First-principles data

A surface Ru atom (bonded to 6 Al and 4 Ru, and to C of the adsorbate; level with the adsorbate-free surface's top heavy atom) beside intact adsorbed COS on pristine RuAl (110) facet (surface coverage 1.00 nm⁻²) was studied in PBEsol ΔSCF on r2SCAN+rVV10 geometries (remark: its lab check passed, but had no case like this; at best metastable, as a reacted form is lower), where its core-level Ru 3d5/2 binding-energy shift (relative to the substrate's own line) equals 0.22 eV.